{"formula": "otherwise hydrogen-terminated Si(110) surface", "case": "band of the Si-H stretch of SiH bonded to three Si (one mode per cell) at the reacting site before the step SbH3(g) → SbH2* + H* (at two bonded surface atoms (bare Si and bare Si)), supercell cross-section 1.3 nm²", "xc": "PBEsol", "remark": "not checked against measurements; rough, from few k-points", "integrated IR absorption intensity per cell, summed over both in-plane polarisations [km/mol]": 68}
{"formula": "bare α-quartz SiO2(0001), closed by siloxane bridges", "case": "band of the rock of CH3 bonded to N (mixed with the rock of CH3 bonded to C; rock of CH2 bonded to C and N; the lower in wavenumber of 2 such; 7 modes per cell) at the reacting site after the step Hf(NEtMe)4 → Hf(NEtMe)3* + NEtMe*, supercell cross-section 1.4 nm²", "xc": "r2SCAN+rVV10", "remark": "not checked against measurements; the product may have lower forms", "infrared intensity I⊥ (per cell, field perpendicular to the surface plane) [km/mol]": 7.6}
{"formula": "hydroxylated m-HfO2(-111) surface (OH coverage: 2.3 nm⁻² terminal, 2.3 nm⁻² bridging)", "case": "band of the bend of OH bonded to two Hf (the higher in wavenumber of 2 such; one mode per cell) at the reacting site before the step Mo(CO)6 → Mo(CO)5* + CO, supercell cross-section 1.3 nm²", "xc": "PBEsol", "remark": "not checked against measurements; rough, from few k-points", "integrated IR absorption intensity per cell, summed over both in-plane polarisations [km/mol]": 120}
{"formula": "OH-terminated α-Al2O3(0001) with 15.3 bridging OH nm⁻²", "case": "band of the antisymmetric C-H stretch of CH3 bonded to O (one mode per cell) at the reacting site after the step O-H* + Hf(MeCp)2Me(OMe) → O-Hf(MeCp)2(OMe)* + CH4, supercell cross-section 1.4 nm²", "xc": "r2SCAN+rVV10", "remark": "not checked against measurements; the product may have lower forms", "infrared intensity I⊥ (per cell, field perpendicular to the surface plane) [km/mol]": 6.5}
{"formula": "β-phase Si3N4 (0001) surface with areal densities of 6.0 NH2/nm² and 6.0 NH/nm²", "case": "band of the Si-N stretch of NH2 bonded to Si (mixed with the motion of the slab's own bonds; 3 modes per cell) at the reacting site before the step N-H* + Hf(NEtMe)4 → N-Hf(NEtMe)3* + HNEtMe, supercell cross-section 1.5 nm²", "xc": "PBEsol", "remark": "not checked against measurements", "infrared intensity I⊥ (per cell, field perpendicular to the surface plane) [km/mol]": 45}
{"formula": "(NH2 + H)/AlN(10-10) at full coverage (one NH2 atop each surface Al, one H atop each surface N)", "case": "band of the bend of NH bonded to Al and Hf (the lower in wavenumber of 2 such; one mode per cell) at the reacting site after the step N-H* + HfCl4 → N-HfCl3* + HCl, supercell cross-section 0.9 nm²", "xc": "PBEsol", "remark": "not checked against measurements; the product may have lower forms", "infrared intensity I⊥ (per cell, field perpendicular to the surface plane) [km/mol]": 0.0}
{"formula": "hydrogen-terminated germanium (100)-(2×1) with one hydrogen atom at each end of every dimer", "case": "band of the antisymmetric Hf-Cl stretch of Cl bonded to Hf (2 modes per cell) at the reacting site after the step Ge-H* + HfCl4 → Ge-HfCl3* + HCl, supercell cross-section 1.3 nm²", "xc": "r2SCAN+rVV10", "remark": "not checked against measurements; this method's intensities are noisy on Si and Ge, and weak ones by twofold or more; the product may have lower forms", "infrared intensity I⊥ (per cell, field perpendicular to the surface plane) [km/mol]": 1.1}